Calculated properties

Sc4Tl2O [I4/mmm, No. 139] by DFT-r2SCAN -> shear modulus 52 GPa, E 130 GPa
rosiaite-type PbSb2O6 by DFT-r2SCAN -> shear modulus 48 GPa, E 124 GPa
alpha-Zr [P63/mmc] by DFT-r2SCAN -> shear modulus 41 GPa, E 108 GPa; vs experiment: shear modulus = 34.1 GPa (298 K), Young's modulus = 94 GPa
Ti3GeO8 [P2/m, No. 10] by DFT-r2SCAN -> shear modulus 126 GPa, E 321 GPa
ZnIn2SnO6 [R3, No. 146] by DFT-r2SCAN -> shear modulus 62 GPa, E 166 GPa
Ta3AlC2 MAX phase by DFT-r2SCAN -> shear modulus 171 GPa, E 413 GPa
Np2Ru3Si [R-3m, No. 166] by DFT-r2SCAN -> shear modulus 54 GPa, E 147 GPa
Pt3Al [Pm-3m] by DFT-r2SCAN -> shear modulus 101 GPa, E 266 GPa
YMgGa [P-62m, No. 189] by DFT-r2SCAN -> shear modulus 54 GPa, E 126 GPa
Zn2SnS4 [I-42m, No. 121] by DFT-r2SCAN -> shear modulus 25 GPa, E 62 GPa
chalcopyrite MgSnAs2 [I-42d, No. 122] by DFT-r2SCAN -> shear modulus 25 GPa, E 65 GPa
SiTe [R3m, No. 160] by r²SCAN+rVV10 -> shear modulus 39 GPa, E 88 GPa
Ni2Si [Pnma] by DFT-r2SCAN -> shear modulus 72 GPa, E 194 GPa; vs experiment: Young's modulus = 160.88 GPa
TiW4 [C2/m, No. 12] by DFT-r2SCAN -> shear modulus 109 GPa, E 287 GPa
Nb3AsTe3 [P63/m, No. 176] by DFT-r2SCAN -> shear modulus 48 GPa, E 117 GPa
RaGeS3 [P21/c, No. 14] by r²SCAN+rVV10 -> shear modulus 14 GPa, E 35 GPa
ZnGaPS [R3m, No. 160] by r²SCAN+rVV10 -> shear modulus 46 GPa, E 118 GPa
Y2Ni3Si5 [Ibam, No. 72] by DFT-r2SCAN -> shear modulus 84 GPa, E 211 GPa
AlN by DFT-r2SCAN -> shear modulus 133 GPa, E 329 GPa; vs experiment: shear modulus = 126 GPa (ceramic, hot-pressed), Young's modulus = 345 GPa (hexagonal)
Ag3Al [Pm-3m, No. 221] by DFT-r2SCAN -> shear modulus 24 GPa, E 67 GPa
ZrNiAl [P-62m, No. 189] by DFT-r2SCAN -> shear modulus 78 GPa, E 198 GPa
Tm2FeAl3 [P63/mmc, No. 194] by DFT-r2SCAN -> shear modulus 65 GPa, E 156 GPa
AlTaO4 [C2/m, No. 12] by DFT-r2SCAN -> shear modulus 88 GPa, E 229 GPa
Ti6AlSn [P-6m2] by DFT-r2SCAN -> shear modulus 39 GPa, E 106 GPa